First-principles data

When beryllium selenide [F-43m] (pure shear stress on the (111) plane in the [1-10] direction) is calculated with r2SCAN, the distance between the Be-Se neighbours that the load stretches most (at 36.8% shear strain) is 2.416 Å, the distance between the Be-Se neighbours that the load stretches most (at 38.5% shear strain) is 2.450 Å and the distance between the Be-Se neighbours that the load stretches most (at 39.4% shear strain) is 2.486 Å.